- Si(100)-(2×1):H with one H per dimer atom, B2H6 adsorbed, 1.18 nm² of surface per supercell: r2SCAN+rVV10 shortest distance from the molecule's B to the surface's H 2.89 Å